Calculated properties

Q: What does G0W0@ωB97X-D3(BJ)//ωB97X-D3(BJ) give for gaseous P(SiH3)3 (name: tris(silyl)phosphine)?
A: The ionisation energy of occupied level 1, counted from the highest, degenerate levels grouped is 9.7 eV, the ionisation energy of occupied level 2, counted from the highest, degenerate levels grouped is 10.8 eV, the ionisation energy of occupied level 3, counted from the highest, degenerate levels grouped is 12.5 eV, the ionisation energy of occupied level 4, counted from the highest, degenerate levels grouped is 13.2 eV, the ionisation energy of occupied level 5, counted from the highest, degenerate levels grouped is 13.5 eV and the ionisation energy of occupied level 6, counted from the highest, degenerate levels grouped is 16.5 eV.